Computed values

## RbKCuTaSe4 (F222)
r2SCAN+rVV10 results
mean surface energy of the equilibrium shape: 0.28 J/m²
share of the equilibrium shape on its main form of face: 41 %
flatness of the equilibrium shape: 1.19
elongation of the equilibrium shape: 2.51
sphericity of the equilibrium shape: 0.81
formation energy of a 5 nm particle: -1.024 eV per atom

## Hg(HF)2(OH)F (P2_1/m)
DFT-HSE06 results
computed least direct gap: 4.71 eV
computed band gap with spin-orbit coupling: 4.41 eV